Calculated properties

Crystal; Theory; Remark; E_th (thermochemical, 0 K) [eV]
the gas-phase ion-pair formation e⁻ + Y(NEtMe)2(OH) → Y(NEtMe)(OH)⁻ + NEtMe⁺ (rearranged) + e⁻; PBE0-D3(BJ)//ωB97X-D3(BJ); not checked against measurements; 7.98